Simulation summary

Ga dangling bond (two As and one O neighbours) near the interface of Al2O3 on Ga-terminated GaAs(001), 0.8 Å into the GaAs from interface 1, the upper cation-terminated (001) face of GaAs against Al2O3, total charge 0, reaction: among the atoms of Ga-H + H′2, a step that breaks Al-H and H-H and forms Ga-H and H-H by RPBE (remark: one path at one site in one model; a more direct path may be much lower; a doubtful saddle; no saddle lies above both ends; not checked against measurements) => energy of the transition state with respect to a lone neutral passivated site and a free H2 molecule 2.00 eV
bare Pd(111), F atom (bonded to 3 Pd of the surface; one of 2 alike) of reacted ClF3 (split into Cl (on Pd) and 3 × F (on Pd)), coverage 0.95 per nm² by PBEsol ΔSCF on r2SCAN+rVV10 geometries (remark: not checked against measurements; other products may be lower) => ΔE_B(F 1s) + Φ(adsorbate-free surface), relative to the average over 3 F bonded to Cl in gaseous ClF3 -5.73 eV
amorphous SiO2 with one OH group per six Si atoms (Si36O75H6 model), reaction Si-OH + CH3OH → Si-OCH3 + H2O of one molecule with one Si-OH bond, at one 1.61 Å bond picked as typical, with the attacked Si bonded to 4 O, and the leaving O to 1 H and 1 Si at an angle of 123° to the bond, at the transition state by r2SCAN+rVV10 (remark: the glass is a bond-switching model) => imaginary-mode wavenumber with the rest of the host held rigid 829 cm^-1, d(Si–O) between the attacked and leaving atoms 1.91 Å, separation between the Si under attack and the incoming molecule's O 1.75 Å, O(molecule)–H(transferred) distance 1.11 Å, d(O_leaving–H_transferred) 1.36 Å
wurtzite ZnO with Ge on 2.08% of the cation sites and compensating vacancies on 2.08% of the cation sites, stress-free, one quasi-random Zn46GeO48 cell, uniform polarization reversal through the layered hexagonal structure by HSE06 on r2SCAN+rVV10 geometries (remark: not checked against measurements) => polarisation switching barrier 115.7 meV per formula unit
Ni(CH2CHCH2)2* → Ni(CH2CHCH2)* + CH2CHCH2* on CH2CHCH2-precovered (2.1 nm⁻²) Al/Ni-terminated NiAl(110), periodic surface cell of 0.94 square nanometres by harmonic transition-state theory on rev-vdW-DF2 (remark: this method missed its lab check on clean surfaces' barriers; may be too fast, as any rise to the separated fragments isn't counted) => base-10 logarithm of the forward reaction rate constant in s⁻¹ at 200 °C 9.9, base-10 logarithm of the forward reaction rate constant in s⁻¹ at 300 °C 10.6, base-10 logarithm of the forward reaction rate constant in s⁻¹ at 400 °C 11.1, log10 of the reactive sticking coefficient at 300 °C, neglecting site blocking by the layer -0.8
HfSiO4 in I41/amd, complex formed by aluminum substituting for silicon and aluminum substituting for silicon, charge 0, C1 symmetry, atom: the defect's Al, with 4 O as neighbours by RPBE at r2SCAN's lattice => ω_E (stiffest axis, all other atoms clamped) 693 cm^-1
first intermediate in the aqueous oxidation of the Ge-Ge bond of GeH2(OH)-GeH3 (a cluster model of germanium) by H2SO5, 3 further explicit waters, etchant at 1 mol/L, its parts already together, multistep oxidation; at this point: adduct by B3LYP-D4/C-PCM => Ge–Ge_LG distance (LG: leaving group) 2.435 Å
gaseous RhCp(CO)(NCMe), name: (acetonitrile)(carbonyl)(cyclopentadienyl)rhodium by PBE0-D3(BJ)//ωB97X-D3(BJ) (remark: not checked against measurements; the ion may have a lower form) => adiabatic electron affinity (AEA) for forming the rearranged anion 0.67 eV
SiMe3(NMe2) adsorbed on β-Si3N4(0001) with 6.0 Cl and 6.0 NH per nm², 0.67 intact molecules per nm² by r2SCAN+rVV10 => Bader charge on the adsorbate (net, positive for electron loss) 0.01 e, vacuum level shift ΔE_vac due to adsorption -0.08 eV
Si2N2O in Cmc21, complex formed by boron substituting for silicon and a nitrogen-on-oxygen antisite defect, charge +1, spin 1/2, about C1 symmetry, nucleus: O with 2 Si at 1.60 to 1.64 Å, 4.02 Å from the atom with the most spin by r2SCAN on HSE06 geometries (remark: in a test radical the isotropic part was over 25% off the all-electron value) => ¹⁷O A_iso -0.99 MHz, axial component of the ¹⁷O hyperfine tensor, (A∥ − A_iso)/2 -1.43 MHz
Ru in P63/mmc, randomly distributed Mo_Ru substitutional defects, c = 12.0/100 per lattice site by PBEsol => smallest nearest-neighbour separation between molybdenum atoms 2.64 Å, smallest separation between any molybdenum atom and its nearest ruthenium neighbour 2.58 Å, smallest nearest-neighbour separation between ruthenium atoms 2.60 Å
N_O near the SiO2/Al0.25Ga0.75N polar-face interfaces, 2.5 Å into amorphous SiO2 from interface 2 (N face, (000-1), of Al0.25Ga0.75N), site bonded to 2 Si by HISS (remark: one site in one model; the same calculation in HSE06 missed its lab check) => thermodynamic charge-state transition energy (+1/0) from the valence band top of Al0.25Ga0.75N 1.68 eV, thermodynamic charge-state transition energy (0/-1) from the valence band top of Al0.25Ga0.75N 2.85 eV